DFT results

DFT-PBEsol gives tetragonal Al₃P₂Sb (space group I4̄m2) (-1% axial strain in the [001] direction) a lowest optical-branch frequency at the BZ center (negative for an imaginary mode) of 77.71 cm⁻¹, a lattice thermal conductivity at 300 K, averaged over x, y and z of 26.65 W/mK, a κph(300 K) perpendicular to the c axis of 31.25 W/mK and a direction-averaged lattice contribution to the thermal conductivity at 300 K with every element isotopically pure of 26.99 W/mK.